Computed values

Q: What does PBE+D3(BJ) give for CdZnSeTe (space group Pmm2)?
A: The ΔH<sub>f</sub> is -0.5 eV/atom.

Q: What does GGA-PBE give for YbSnWO6 (space group P4mm) (remark: doubtful: it includes the strain energy of another functional's geometry)?
A: The ΔH<sub>f</sub> is -2.1 eV/atom.